a C dangling bond (three Si back bonds) near the interface of SiO₂ with the polar faces of 4H-SiC (0.8 Å into the 4H-SiC from interface 2, the C face, (000-1), of 4H-SiC against SiO2, total charge +1, reaction: among the atoms of C-H + H in a bond of the channel, a step that breaks C-H and Si-H and forms C-H and C-Si) was studied in HISS (remark: one path at one site in one model; the reactants have a lower arrangement; the products have a lower arrangement; the same calculation in HSE06 missed its lab check), where its reaction energy (final less initial state) equals -0.11 eV. A Si dangling bond (backed by three Si, a centre of the Pb family) near the interface of Si2N2O on Si(001) (0.8 Å into the Si from interface 1, total charge +1, reaction: among the atoms of Si-H + H in a bond of the channel, a step that breaks Si-H and forms Si-Si and H-H) was studied in HISS (remark: one path at one site in one model; the H2 is bound to the site; the same calculation in HSE06 missed its lab check), where its reaction energy (final less initial state) equals 0.69 eV. an N dangling bond (backed by two Ga and one Al) near the interface of Al2O3 on Al0.25Ga0.75N(0001) (1.1 Å into the Al0.25Ga0.75N from interface 2, the N face, (000-1), of Al0.25Ga0.75N against Al2O3, total charge 0, reaction: N• + H2 → N-H + H) was studied in HISS (remark: one path at one site in one model; the start was held apart, and is no minimum; not checked against measurements), where its reaction energy (final less initial state) equals -0.52 eV. an N(Ga)2(Al) dangling-bond defect near the interfaces of Si₃N₄ with the polar faces of Al₀.₂₅Ga₀.₇₅N (1.0 Å into the Al0.25Ga0.75N from interface 2, the N face, (000-1), of Al0.25Ga0.75N against Si3N4, total charge 0, reaction: N• + H2 → N-H + H) was studied in RPBE (remark: one path at one site in one model; the bonds that change differ from those named; the released atom ends up bonded, not free; an end point may not be fully relaxed; the path dips below its start; the path dips below its end; not checked against measurements), where its reaction energy (final less initial state) equals -0.05 eV.